Calculated properties

HgSnS3 (C222_1)
functional: hybrid DFT (HSE06)
calculated lowest direct bandgap: 2.06 eV

MgBeTe2 (I-42d)
functional: DFT (r2SCAN)
net spin moment: 0.00 μB per atom

Ta4Nb4W (I4/mmm)
functional: DFT (r2SCAN)
net spin moment: 0.00 μB per atom

Ho2Mg (131) surface (Cmcm)
functional: r²SCAN+rVV10
electron work function: 3.50 eV

Gd5Ni2Sb (I4/mcm)
functional: r²SCAN+rVV10, with independent particles
extinction coefficient κ of the film at a wavelength of 248 nm: 2.06
real part of the film's complex refractive index at 248 nm: 1.75

RbNaCd3O4 (Cm)
functional: DFT (r2SCAN)
G: 19 GPa
Young's modulus E: 51 GPa

GeSi7 (P-43m)
functional: r²SCAN, harmonic
lowest zone-center optical phonon frequency from r2SCAN (imaginary modes shown as negative): 130 cm^-1
frequency of the top phonon branch at Γ at the r2SCAN level, ignoring LO-TO splitting: 507 cm^-1
lowest cell-doubling phonon frequency (r2SCAN, negative if imaginary): 92 cm^-1
most negative vibrational frequency with the r2SCAN meta-GGA (0 if all frequencies are real): 0 cm^-1
highest frequency in the r²SCAN phonon dispersion: 507 cm^-1
average phonon frequency (r2SCAN): 318 cm^-1

SnSi3 (P-4m2)
functional: r²SCAN+rVV10
formation energy per atom: 0.12 eV per atom

Sm2PbTe (I41/amd), (101) surface
functional: r²SCAN+rVV10
electron work function: 3.50 eV

Ca2C (P4/mmm)
functional: DFT (r2SCAN)
ρ(300 K) for 8 nm × 8 nm wire (r2SCAN, SOC-corrected where applicable): 35.9 μΩ-cm
Drude relaxation time at 300 K (r2SCAN, with any spin-orbit correction): 20.8 fs
phonon contribution to the electrical resistivity at 77 K (Ziman formula): 3.84 μΩ-cm
unscreened plasma frequency (r2SCAN, spin-orbit corrected where applicable): 2.86 eV
temperature coefficient of the phonon-limited resistivity at 300 K (r2SCAN, with any spin-orbit correction): 0.387 % per K
resistivity anisotropy ρ_max/ρ_min (r2SCAN, with any spin-orbit correction): 2.62

MnFeGa2 (P4/mmm)
functional: r²SCAN+DMFT at 600 K with a fixed double counting
relative change in resistivity for a tenfold reduction in the assumed scattering rate: 4 %
DMFT power factor in the paramagnetic state at 600 K: 0.1 μW/(cm K²)
electronic thermal conductivity κe in the paramagnetic state at 600 K from DMFT: 8.8 W m-1 K-1

Sr2ZnS3 (Pnma)
functional: DFT (r2SCAN)
net spin moment: 0.00 μB per atom

NiOsO4 (Cmmm)
functional: r²SCAN+DMFT at 600 K
relative change in resistivity for a tenfold reduction in the assumed scattering rate: 19 %
electronic thermal conductivity κe in the paramagnetic state at 600 K from DMFT: 4.2 W m-1 K-1
DMFT power factor in the paramagnetic state at 600 K: 0.3 μW/(cm K²)

Zr3NiC (Cmcm)
functional: DFT (r2SCAN)
r2SCAN electron-phonon resistivity at 300 K in the lowest-resistivity direction: 31.93 μΩ-cm

half-Heusler MnAuSn
functional: DFT (PBEsol)
average current spin polarisation with electron–phonon scattering alone: 94 %
highest spin polarisation of the phonon-limited conductivity along any direction: 94 %
unsigned mean current spin polarisation with phonon scattering alone: 94 %
phonon-limited electrical resistivity at 300 K in the lowest-resistivity direction: 10.65 μΩ-cm

MgRuSn2 (P4_2/mnm)
functional: DFT (r2SCAN)
volumetric mass density: 7.08 g/cm3
decomposition energy (negative if stable): -11 meV atom⁻¹
cohesive energy of the solid: 3.85 eV per atom

Sr2AlNbO6 (Fm-3m), (110) surface
functional: r²SCAN+rVV10
surface formation energy: 1.70 J m-2

Ni2In3 (10-10) surface (P-3m1), ISPIN = 1
functional: DFT (r2SCAN)
electron work function: 4.35 eV

Cu2BeSiTe4 (I-4)
functional: HSE06+D3
net spin moment: 0.00 μB per atom

farringtonite Mg3(PO4)2, temperature: 300
functional: Boltzmann equation in PET-MAD, on a structure that the potential relaxed and DFT didn't
mean LTC at 300 K (phonon Boltzmann equation, machine-learned force field): 7.23 W m-1 K-1
lattice contribution to the thermal conductivity at 300 K, maximum over all directions (Boltzmann transport, machine-learnt potential): 9.39 W m-1 K-1
κL along the lowest-κ direction at 300 K (MLIP, BTE): 5.68 W m-1 K-1
highest-to-lowest directional ratio of lattice thermal conductivity κl at 300 K obtained by solving the BTE with a machine learning potential (MLP): 1.65
MLIP-BTE average κ_lat at 300 K with no isotope scattering: 7.28 W m-1 K-1
avg. phonon linewidth/frequency (300 K, BTE, ML potential): 1.45 %

Pt4V2O9 (C2/c)
functional: r²SCAN+U
G: 40 GPa
Young's modulus E: 107 GPa

In4Sb3Se (I-42m)
functional: r²SCAN, intrinsic part, bands filled at 300 K
SHC for spin along the spin-current direction (r2SCAN): 18 ħ/e S/cm
r2SCAN SHC: -210 ħ/e S/cm

CuCd2GaTe4 (I-42m)
functional: hybrid DFT (HSE06)
calculated lowest direct bandgap: 1.34 eV

MnFe5Al6 (Cmmm)
functional: Meep, on r²SCAN
dense L/S contrast of the mask: 92.5 %
mask-induced best-focus difference between two pitches: 8.3 nm